{"formula": "InTe", "sg": "C2/m", "case": "(010) surface, 8.9 Å film", "xc": "PBE+D3(BJ)", "remark": "doubtful: it includes the strain energy of another functional's geometry", "specific surface energy [J/m2]": 0.44}
{"formula": "TiO2", "case": "(100) film, about 12 Å thick", "xc": "HSEsol", "calculated band gap Eg [eV]": 3.15}